Simulation summary

At the r2SCAN + T-matrix and Boltzmann transport level, a substitutional Sc impurity at the C site (Sc_C) in 4H-silicon carbide (P6_3mc) (4H crystal, +1 charged defect, Sc relaxes away from the C h-site, interstitial-like with an adjacent vacancy, no scattering by free electrons or holes, direction-averaged) (remark: this method missed its lab check on dopants that give free carriers; the defect's scattering is probably a little low) shows a kL (300 K, defect conc. 1e17 cm⁻³) of 427 W/(m K), a κ_lat(300 K) at a defect concentration of 1×10¹⁸ cm⁻³ of 413 W/(m K), a lattice thermal conductivity (LTC) with 1 × 10^19 defects/cm^3 at T = 300 K of 331 W/(m K) and a κL at 300 K with 1 × 10²⁰ defects/cm³ of 175 W/(m K).